DFT results

We ran PET-OMat-S (machine-learned potential) on RuMo2Si2 (C2/m, monoclinic) and found that its E_form is -0.26 eV per atom.
We ran LDA on Sr2Mg2SiGe (P2_1/m, monoclinic) (remark: doubtful: it includes the strain energy of another functional's geometry) and found that its E_form is -0.52 eV per atom.
We ran WC on RhAgCu2 (Pmm2) and found that its E_form is 0.14 eV per atom.
When wurtzite-stannite Cu2HgSiS4 is calculated with SOGGA, the E_form is -0.43 eV per atom.
When Ba5Bi2OSe (P4/mmm, tetragonal) is calculated with PBEsol, the E_form is -1.59 eV per atom.
We ran GAM on CaVNO2 (I4/mcm, tetragonal) and found that its E_form is -1.50 eV per atom.
When WNi3 (Pm-3n, cubic) is calculated with PBEsol, the E_form is -0.09 eV per atom.
We ran PBEsol on Y2Mn3RuSi4 (P-4m2, tetragonal) and found that its E_form is -0.73 eV per atom.